Simulation summary

MoO₂ adsorbed on Mo(321), cell cross-section 1.11 nm^2 | optB88-vdW//rev-vdW-DF2 (remark: not checked against measurements) | adsorption energy per adsorbate averaged over the adlayer, 0.9 per square nanometre, negative if bound: -7.57 eV | adsorption energy per adsorbate averaged over the adlayer, 2.7 per square nanometre, negative if bound: -7.75 eV | adsorption energy per adsorbate averaged over the adlayer, 3.6 per square nanometre, negative if bound: -7.64 eV | adsorption energy per adsorbate averaged over the adlayer, 4.5 per square nanometre, negative if bound: -7.48 eV | adsorption energy per adsorbate averaged over the adlayer, 5.4 per square nanometre, negative if bound: -7.35 eV | adsorption energy per adsorbate averaged over the adlayer, 8.1 per square nanometre, negative if bound: -6.55 eV
beta-silicon nitride, boron dopant on a silicon site neighboring a carbon dopant on a silicon site, N↑ − N↓ equivalent to 1 μB at q = -2 and 0 μB at q = -3 | HSE06 (remark: the pair isn't bound at some charges; one vibration describes it poorly; such barriers missed their lab check, and real ones can be far lower) | classical electron capture barrier at charge -2 from the configuration coordinate diagram: 0.52 eV | Marcus-theory energy barrier to electron capture, initial charge -2: 0.17 eV | Marcus barrier for hole capture in charge state -3: 0.73 eV
amorphous In-Ga-Zn oxide (In:Ga:Zn = 3:1:2), O atom (bonded to 1 In and 3 Zn; 3.51 Å from the defect) at interstitial H (charge +1; as a hydroxyl; nearest metals Zn at 2.4 Å, In at 2.5 Å, Zn at 2.7 Å, In at 2.8 Å and Ga at 2.8 Å) | r2SCAN (remark: not checked against measurements; a learned potential made the glass; without the cell's charged background, about 0.2 eV higher per unit of positive charge; with the core hole its sign may differ) | O 1s BE shift (initial state only) vs. mean O BE of the defect-free film: -0.37 eV | initial-state oxygen 1s core-electron binding energy minus that of the same atom without the defect: 0.15 eV
the gas-phase insertion MoO2Cl2 + GeH2 → MoO2(GeH2Cl)Cl | transition-state theory with Eckart tunneling on CCSD(T)//ωB97X-D3(BJ) (remark: the same calculation in ωB97M-V missed its lab check on rates; in ωB97M-V at 300 °C it's limited by collisions, so only an upper bound; overstated, as the saddle lies below the reactants; may be far slower at low pressure; its basis overbinds saddles with such heavy atoms, so the barrier is probably too low) | log10 of the high-pressure-limit rate constant (cm³ molecule⁻¹ s⁻¹) at 100 °C: -9.5 | log10 of the high-pressure-limit rate constant (cm³ molecule⁻¹ s⁻¹) at 200 °C: -9.5 | log10 of the high-pressure-limit rate constant (cm³ molecule⁻¹ s⁻¹) at 300 °C: -9.4 | log10 of the high-pressure-limit rate constant (cm³ molecule⁻¹ s⁻¹) at 400 °C: -9.4
amorphous In-Ga-Zn-O (In:Ga:Zn = 3:1:1), O atom (neighbours In at 2.04 Å (which has 4 O), In at 2.05 Å (6 O), In at 2.10 Å (5 O)), non-defective cell, melt-quench realization 6, spectrum broadened by 1 eV, photon energies calibrated using the experimental ZnO peak | r2SCAN with a full core hole (remark: not checked against measurements; a learned potential made the glass) | oxygen K-edge photoabsorption cross section at peak 1 of 3: 1.18 Mb | O K-edge absorption cross section at the 2nd of 3 peaks: 0.89 Mb | O K-edge absorption cross section at the 3rd of 3 peaks: 0.41 Mb
initially clean Au(100) after adsorption of 17.8 F atoms per nm², removal of one surface atom as AuF4(g), 1.34 nm^2 surface supercell | r2SCAN+rVV10 (remark: not checked against measurements; a rebuilt layer, which a real surface needn't reach; an upper bound) | lowest-energy removal cost among the sites examined, any ligands taken off the surface: 2.51 eV
GaF3(01-12) at its sixfold site, reaction Ga* + F* + Si(CH3)3(OCH3)(g) → Ga(OCH3)* + SiF(CH3)3(g) at a top Ga atom (originally bonded to 6 F), 2.01 nm² cell | rev-vdW-DF2//r2SCAN+rVV10 (remark: not checked against measurements; a state may be metastable) | ligand uptake energy (negative = exothermic): -0.78 eV
wurtzite zinc(II) oxide (P6₃mc), molybdenum dopant on a zinc site, charge state +3, 1 unpaired electron | r2SCAN + T-matrix (remark: not checked against measurements; the defect's scattering is probably a little low; a charged defect's resonance can depend on the cell's size; leaves out scattering by the defect's spin or reorientation) | lowest resonant phonon-scattering frequency, sharp or broad, from the scattering phase shifts: 1.8 THz